First-principles data

[PBE0-D3(BJ)//ωB97X-D3(BJ)] gas-phase dissociative ionization e⁻ + Fe(chd)(CO)2 → Fe(CO)2 + chd⁺ + 2 e⁻, chd: 1,3-cyclohexadiene (remark: not checked against measurements; a ground state's spin is unsure): thermochemical onset at 0 K = 9.60 eV
[B2GP-PLYP-D3(BJ)//ωB97X-D3(BJ)] gas-phase dissociative ionization e⁻ + GeH3(OMe) → GeH3⁺ + OCH3 + 2 e⁻ (remark: not checked against measurements): thermochemical onset at 0 K = 11.65 eV
[B2GP-PLYP-D3(BJ)//ωB97X-D3(BJ)] gas-phase dissociative electron attachment e⁻ + Ge(OH)(Me-amd) → Ge(Me-amd) + OH⁻, Me-amd: N,N'-dimethylacetamidinato (remark: not checked against measurements): thermochemical onset at 0 K = 2.39 eV
[PBE0-D3(BJ)//ωB97X-D3(BJ)] the gas-phase dissociative electron attachment e⁻ + GaBrI → GaI + Br⁻ (remark: not checked against measurements): thermochemical onset at 0 K = -1.49 eV
[ωB97M-V//ωB97X-D3(BJ)] NH2⁻ formation from gaseous BCl2(NH2) by electron-induced ion-pair dissociation, leaving BCl2⁺ (remark: not checked against measurements): thermochemical onset at 0 K = 12.40 eV
[r²SCAN-D4//ωB97X-D3(BJ)] the gas-phase dissociative electron attachment e⁻ + FeF(CO)2 → Fe(CO)2⁻ + F (remark: not checked against measurements; a ground state's spin is unsure): thermochemical onset at 0 K = 4.03 eV
[B2GP-PLYP-D3(BJ)//ωB97X-D3(BJ)] electron-impact ion-pair formation from gas-phase SeOF4 giving SeF4⁺ and O⁻ (remark: not checked against measurements): thermochemical onset at 0 K = 12.86 eV
[r²SCAN-D4//ωB97X-D3(BJ)] gas-phase electron-impact dissociative ionization Mo(CO)5(OH2) + e⁻ → H2O⁺ + Mo(CO)5 + 2e⁻ (remark: not checked against measurements): thermochemical onset at 0 K = 13.18 eV
[PBE0-D3(BJ)//ωB97X-D3(BJ)] the gas-phase ion-pair formation e⁻ + SiH(OEt)3 → Si(OEt)3⁺ + H⁻ + e⁻ (remark: not checked against measurements): thermochemical onset at 0 K = 9.21 eV
[r²SCAN-D4//ωB97X-D3(BJ)] gas-phase electron-impact dissociative ionization (CF3CO)2O + e⁻ → CF3⁺ + CF3C(O)OCO + 2e⁻, parent molecule: trifluoroacetic anhydride: thermochemical onset at 0 K = 12.60 eV
[B2GP-PLYP-D3(BJ)//ωB97X-D3(BJ)] gas-phase dissociative ionization e⁻ + SiH2(NMe2)2 → SiH(NMe2)2 + H⁺ + 2 e⁻ (remark: not checked against measurements): thermochemical onset at 0 K = 17.41 eV
[B2GP-PLYP-D3(BJ)//ωB97X-D3(BJ)] gas-phase electron-impact dissociative ionization GeCl2(C2H4) + e⁻ → C2H4⁺ + GeCl2 + 2e⁻ (remark: not checked against measurements): thermochemical onset at 0 K = 10.56 eV